Calculated properties

Calculations on NaScV2O7 (C2) with DFT-r2SCAN yield a mean Bader charge on sodium atoms of 0.90 e, a mean Bader charge on scandium atoms of 2.17 e, a mean Bader charge on vanadium atoms of 2.29 e and a mean Bader charge on oxygen atoms of -1.09 e. With r2SCAN+rVV10, we obtain for C4H4N2NiO10V4 (Cmcm) a mean Bader charge on nickel atoms of 1.39 e, a mean Bader charge on vanadium atoms of 2.22 e, a mean Bader charge on carbon atoms of 0.58 e, a mean Bader charge on oxygen atoms of -1.05 e, a mean Bader charge on nitrogen atoms of -1.30 e and a mean Bader charge on hydrogen atoms of 0.12 e. With DFT-r2SCAN, we obtain for W9C4 (R32) a mean Bader charge on tungsten atoms of 0.78 e and a mean Bader charge on carbon atoms of -1.76 e. Calculations on tetragonal BeSiSb2 (I-42d, tetragonal) with r2SCAN+rVV10 yield a mean Bader charge on beryllium atoms of 1.46 e, a mean Bader charge on silicon atoms of 0.15 e and a mean Bader charge on antimony atoms of -0.81 e. With r2SCAN+U, we obtain for orthorhombic GaCu2EuSr2O7 (Ima2, orthorhombic) a mean Bader charge on strontium atoms of 1.61 e, a mean Bader charge on europium atoms of 2.04 e, a mean Bader charge on copper atoms of 1.11 e, a mean Bader charge on gallium atoms of 1.85 e and a mean Bader charge on oxygen atoms of -1.33 e. With DFT-r2SCAN, we obtain for hexagonal Sn3NbLa (P63/mmc, hexagonal) a mean Bader charge on lanthanum atoms of 1.47 e, a mean Bader charge on niobium atoms of 0.61 e and a mean Bader charge on tin atoms of -0.69 e. Calculations on CeIrSi (P213) with DFT-r2SCAN yield a mean Bader charge on cerium atoms of 1.56 e, a mean Bader charge on iridium atoms of -2.43 e and a mean Bader charge on silicon atoms of 0.87 e. Calculations on monoclinic Zn3Ti4Y2N3 (C2/c, monoclinic) with DFT-r2SCAN yield a mean Bader charge on yttrium atoms of 1.65 e, a mean Bader charge on titanium atoms of 1.42 e, a mean Bader charge on zinc atoms of -1.08 e and a mean Bader charge on nitrogen atoms of -1.91 e. With DFT-r2SCAN, we obtain for orthorhombic Ga2CuLa (Cmmm, orthorhombic) a mean Bader charge on lanthanum atoms of 1.48 e, a mean Bader charge on copper atoms of -0.52 e and a mean Bader charge on gallium atoms of -0.48 e. Calculations on tetragonal NiFeV2 (P4/mmm, tetragonal) with DFT-r2SCAN yield a mean Bader charge on vanadium atoms of 0.89 e, a mean Bader charge on iron atoms of -0.79 e and a mean Bader charge on nickel atoms of -1.00 e. Calculations on cubic ordered Ba0.5Ca0.5Sn2 (F-43m, cubic) with DFT-r2SCAN yield a mean Bader charge on barium atoms of 1.12 e, a mean Bader charge on calcium atoms of 1.36 e and a mean Bader charge on tin atoms of -0.62 e. With DFT-r2SCAN, we obtain for monoclinic Zn5Rh4Mn (C2/m, monoclinic) a mean Bader charge on manganese atoms of 0.78 e, a mean Bader charge on rhodium atoms of -0.62 e and a mean Bader charge on zinc atoms of 0.34 e.